Computed values

Compound & Space group & System & Theory & Remark & Result \\
\hline
Mo at the coincidence boundary between W (001) and TiN (001) & - & interfacial solute density of one atom per 0.80 nm², 8:9 surface cells in coincidence at 45°, TiN side strained by -0.2% and -0.2% & RPBE & the same calculation in r2SCAN missed its lab check; an idealized interface, with no sites tried inside the TiN & Rice-Wang change in work of separation per solute atom, solute on the W fracture surface (negative if embrittling) -0.29 eV \\
a 4-atom Ni cluster on Si(111), with one CH3 on each top Si atom & - & lowest form found, unreacted with the surface & rev-vdW-DF2 & the same calculation in r2SCAN+rVV10 missed its lab check; an atom lies within the surface; the lowest form lies wholly beneath the top layer; the flat form isn't level & energy gain per atom on clustering of isolated adatoms (positive if clustering is favourable) 0.29 eV; E_form per atom (vs. bulk metal) 0.52 eV; energy required to break up into separate 2- and 2-atom clusters on the surface 0.98 eV \\
bare Au(111) surface & - & ordered monolayer of the sulfonic acid C4H10O3S (R-SO3H → RSO3* + ½ H2, R = butyl), areal density 4.58 nm⁻², 1-molecule supercell & rev-vdW-DF2 & not checked against measurements; without the herringbone reconstruction & per-molecule reaction energy ΔEr (from the uncoated surface and gaseous reactant, ΔEr < 0 favorable) -0.39 eV; grafting energy per unit area from the vapour onto the ungrafted surface (negative = favourable) -1.8 eV/nm²; work function of the unfunctionalized surface 5.44 eV \\
conversion of surface-bound BH3 to surface-bound BH2 and one H adatom on Ir(111) with acac preadsorbed at an areal density of 3.1 nm⁻² & - & 1.61 nm² cell, acac: acetylacetonate & optB88-vdW//rev-vdW-DF2 & the same calculation in rev-vdW-DF2 missed its lab check on clean surfaces' barriers; the layer has a lower arrangement that the search missed; the search may have missed a lower arrangement of the layer; any barrier to entering the layer is left out; no saddle was found on the path; further bonds break past the saddle; the top lies below the separated reactants or products & highest energy on the proposed pathway, relative to the vapour-phase reactant -2.06 eV \\
reactant complex of the gas-phase reaction Mo(MeCp)(CO)(NO) + SiH3NHSiH3 → MoH(N(SiH3)2)(MeCp)(CO)(NO) & - & singlet; second reactant: a molecular model of an imide bridge; surface modeled: silicon nitride & ωB97M-V//ωB97X-D3(BJ) & not checked against measurements & H(298 K) − ΣH(free reactants, 298 K) -161.9 kJ mol⁻¹ \\
amorphous In-Ga-Zn oxide (In:Ga:Zn = 1:1:2) & - & O atom (bonded to 3 In and 1 Zn; 3.55 Å from the defect) at an O vacancy with one H 3.7 Å away (charge -1; as H on metal; the missing O was bonded to 2 Ga and 1 Zn; the metals nearest to the vacant site are Zn at 1.4 Å, In at 1.9 Å, Zn at 2.3 Å, Ga at 3.0 Å and Zn at 3.3 Å) & LAK on r2SCAN geometries & such values missed their lab check; a learned potential made the glass; metals trap two of the electrons, and in HSE06 such forms are almost never as stable as charge +1 & electric quadrupole coupling constant C_Q of the O-17 nucleus 1.45 MHz \\
Al-N bond cleavage in Al(OH)2(H2O)-NHAl(OH)2(H2O) by (COOH)2(aq), with Al(OH)2(H2O)-NHAl(OH)2(H2O) as a model cluster for AlN & - & 3 extra explicit H2O, [etchant] = 1 M, incoming ligand coordinates to the metal first & PBE0-D3(BJ)/SMD//B3LYP-D4 & this method missed its lab check; the metal has fewer neighbors than in many solids, so may react far more easily than its film; the metal may hold too few waters; ωB97M-V's barriers on metals are below measured ones; forms with a further bridge, which can be much lower, were left out & ΔG‡ at 25 °C (maximum rise in G from the reactants or any prior minimum) 76.6 kJ mol⁻¹; log10(k_Eyring/s⁻¹) per bond at 25 °C with 1 mol/L etchant -0.6 \\
reaction cyclo[C(CCH2)CCHCHCH]* → cyclo[CCCHCHCH]* + CH2C* on Co/Si-terminated CoSi2(110) & - & - & harmonic transition-state theory on RPBE//rev-vdW-DF2 & the barrier may be too low, as DFT didn't follow the whole path & log₁₀ of the forward rate constant kf (s⁻¹) at 200 °C -4.9; log₁₀ of the forward rate constant kf (s⁻¹) at 300 °C -1.6; log₁₀ of the forward rate constant kf (s⁻¹) at 400 °C 0.6 \\
FE Hf0.5Zr0.5O2(111) (Pca2_1) between (111)-oriented platinum plates with no voltage across them & - & 6 cation planes thick, ordered alloy, fcc Pt strained to fit the film, abrupt single-domain model, polarization counted from cubic fluorite, with Si in place of all the outermost cations at its top interface & TASK on r2SCAN+rVV10 geometries & not checked against measurements; an electrode reconstructed; rough, as the potential in the film isn't linear; such voltages were far off in lab checks, mostly with the wrong sign & built-in potential Vbi (n-type Schottky barrier at the top electrode minus that at the bottom, at D = 0) 0.66 V \\
SiO2(101) (α-cristobalite, 4.9 single silanols/nm²) & - & band of the bend of OH bonded to Hf and Si (one mode per cell) at the reacting site after the step Ge-O-H* + Hf(NMe2)4 → Ge-O-Hf(NMe2)3* + HNMe2 (earlier: GeCl4 binds at O-H and loses Cl as HCl, then H2O replaces the grafted group's Cl with OH, releasing HCl (three times)), simulation cell of 1.6 nm² & r2SCAN+rVV10 & not checked against measurements; the product may have lower forms & IR intensity per cell from the dynamic dipole normal to the surface 75 km/mol \\
the aqueous cleavage of the Si-N bond of SiF3-N(CH3)2 (a cluster model of SiCN) by HF & - & 3 further explicit waters, etchant at 1 mol/L, associative path & PBE0-D3(BJ)/SMD//B3LYP-D4 & this method missed its lab check; no saddle was found, so a constrained structure stands in for it & relative Gibbs energy of TS4 (Si-N bond breaking, 25 °C, separated reactants set to zero) -14.5 kJ mol⁻¹ \\
amorphous ternary oxide containing gallium and zinc in a mole ratio of 1 to 5 & - & O atom (bonded to 1 Ga and 3 Zn; 3.01 Å from the defect) at an O vacancy with one H 2.3 Å away (charge -1; as H on metal; the missing O was bonded to 1 Ga and 3 Zn; the metals nearest to the vacant site are Zn at 1.3 Å, Ga at 1.5 Å, Zn at 2.0 Å, Zn at 2.4 Å and Zn at 3.5 Å) & DFT (r2SCAN) & not checked against measurements; a learned potential made the glass; metals trap two of the electrons, and in HSE06 such forms are almost never as stable as charge +1; without the cell's charged background, about 0.2 eV higher per unit of positive charge; with the core hole its sign may differ & O 1s binding energy shift in the initial-state approximation, relative to the O mean in the pristine film -0.17 eV; ΔEB(O 1s, initial state) with respect to the same site in the defect-free cell -0.05 eV \\
cubic yttrium(III) oxide & Ia-3 & Ge_Y–Hf_Y center, charge -1, spin 1/2, on the Y site with 6 O at a mean 2.28 Å and the Y site with 6 O at a mean 2.28 Å, about C1 symmetry, nucleus: O with 1 Ge at 1.95 Å and 3 Y at 2.26 to 2.37 Å, 1.95 Å from the atom with the most spin & hybrid DFT (HSE06) & - & ¹⁷O HFC principal value Aii (lowest in magnitude) 1.48 MHz; ¹⁷O A-tensor eigenvalue of intermediate magnitude 1.62 MHz; principal component of A(¹⁷O) with the largest absolute value -18.8 MHz; core spin-polarisation contribution to A_iso(¹⁷O) 4.84 MHz \\
rearranged amorphous Si3N4 with NH2 and NH groups & - & one impact of a neutral 25 eV O atom, perpendicular impact on a slab at 0 K, lateral offsets of 1.12 Å from N lying 4.2 Å below the uppermost host atom and 0.41 Å from Si lying 5.2 Å below it, depth negative above that atom & r2SCAN molecular dynamics & one trajectory, not a mean; a learned potential made the glass & kinetic energy of the target slab 0.5 fs into the simulation 0.00 eV; kinetic energy of the target slab 4.1 fs into the simulation 0.00 eV; kinetic energy of the target slab 7.8 fs into the simulation 0.00 eV; kinetic energy of the target slab 11.4 fs into the simulation 0.01 eV; kinetic energy of the target slab 15 fs into the simulation 0.02 eV; kinetic energy of the target slab 18.6 fs into the simulation 0.03 eV \\
Mg on Ga's site near the interface of Si3N4 on the polar faces of GaN & - & 5.9 Å into the GaN from interface 1, the Ga face, (0001), of GaN against Si3N4 & DFT (r2SCAN) & one site in one model; shallow levels aren't counted & stable charge from the valence band maximum to the conduction band minimum of GaN -1 e \\
ordered Hf0.5Zr0.5O2 & Pc & C_O–Sr_Hf center, polar orthorhombic phase, Hf and Zr in alternate (001) planes, charge -1, spin 1/2, on the O site with 2 Hf and 1 Zr at a mean 2.11 Å, about C1 symmetry, nucleus: O with 2 Hf at 2.13 to 2.28 Å and 2 Zr at 2.18 to 2.20 Å, 2.62 Å from the atom with the most spin & r2SCAN on HSE06 geometries & - & ¹⁷O CQ -1.35 MHz; N↑ − N↓ in the atom's Voronoi cell 0.030 electrons \\
ruthenium monoaluminide & Pm-3m & vacancy-mediated migration of Sb, starting from Sb_Ru + V_Ru, lowest-energy pair with Sb moved to the Al site & optB86b-vdW on r2SCAN geometries & not checked against measurements; an upper bound; activation energies built on it missed their lab check & migration barrier in all three dimensions 2.76 eV; E_saddle,max (solute hops) − E_min (solute–vacancy pair) 1.74 eV \\
HfAl2O5 in non-crystalline form & - & reaction Al-O + H2 → Al-H + H-O of one molecule with one Al-O bond, for cleavage of one 1.66 Å bond selected for a low transition-state energy, where the attacked Al has 4 O neighbors and the departing O has 2 Al neighbors, with an Al–O–Al angle of 139° & transition-state theory on r2SCAN+rVV10 & not checked against measurements; a learned potential made the glass; other bonds change too; the attacked bond doesn't fully break; no tunnelling or back reaction & log10(A/s⁻¹) at 25 °C (ZPE term included in A) 11.5; log10(A/s⁻¹) at 400 °C (ZPE term included in A) 12.0; log10(A/s⁻¹) at 900 °C (ZPE term included in A) 12.0 \\
cyclo[CH2CH2CH2CH2CH]* + * → cyclo[CH2CH2CH2CHCH]* + H* over Cu(111) & - & - & rev-vdW-DF2 & not checked against measurements & reaction energy with each species adsorbed separately -0.15 eV \\
bond scission in adsorbed SiHBr3 yielding SiBr3* + H* on the Si/Ti-terminated (131) plane of the C54 polymorph of TiSi2 (Miller indices for a < b < c) & - & - & harmonic transition-state theory on rev-vdW-DF2 & this method missed its lab check on barriers; it probably has a faster way to split & log₁₀ of the forward rate constant kf (s⁻¹) at 200 °C 12.9; log₁₀ of the forward rate constant kf (s⁻¹) at 300 °C 12.9; log₁₀ of the forward rate constant kf (s⁻¹) at 400 °C 12.9; log10 of the site-normalized backward rate constant in s⁻¹ at unit coverages, 300 °C 0.0; log10 of the reaction probability per incident gas molecule at 300 °C 0.0 \\
wurtzite CdS, space group P6₃mc (No. 186), doped with In at 2.78% of the Cd sites (5.5×10^20 cm^-3) & - & ordered neutral dopants, lattice constants fixed at pristine r2SCAN+rVV10 values & DFT (r2SCAN) & not checked against measurements & average linear lattice strain if the cell were allowed to relax 0.170 %; c-axis lattice strain upon cell relaxation 0.275 %; strain normal to the c axis if the cell were allowed to relax 0.117 %; linear lattice strain per unit dopant concentration 3.06 Å3; computed strain-induced band-gap shift (dopant lattice strain only) -0.016 eV \\
alpha-aluminium oxide & R-3c & Ca_Al–Cu_i center, charge +1, spin 1/2, about C1 symmetry, nucleus: Ca with 6 O at 2.06 to 2.31 Å, part of the defect, 3.86 Å from the atom with the most spin & hybrid DFT (HSE06) & the isotropic part lacks core polarization & ⁴³Ca Fermi contact coupling -0.90 MHz; anisotropic ⁴³Ca hyperfine constant b (A∥ = a + 2b) -0.34 MHz \\
(110)-oriented NiF2 surface & - & reaction Ni(HCOO)* + F* + HCOOH(g) → Ni(HCOO)2* + HF(g) at a top Ni atom (originally bonded to 5 F), cell area 1.20 nm² & rev-vdW-DF2//r2SCAN+rVV10 & not checked against measurements & reaction energy ΔE for taking up the ligand -0.36 eV \\
rutile titania & P42/mnm & Ir_Ti defect, charge +2, spin 3/2, about D2h symmetry, nucleus: Ir with 6 O at 1.89 to 1.94 Å, part of the defect and with the most spin & hybrid DFT (HSE06) & transition-metal guests' couplings missed their lab check; much of the isotropic part may be the PAW potential's error; the PAW potential made test molecules' isotropic parts too large; the orbital term is left out, and may be large; the isotropic part lacks core polarization; in a test radical the isotropic part was over 25% off the all-electron value & principal value of A(¹⁹³Ir) with the smallest absolute value -71.3 MHz; intermediate-magnitude principal value of the ¹⁹³Ir hyperfine tensor -71.7 MHz; ¹⁹³Ir A-tensor principal component of greatest magnitude -74.7 MHz \\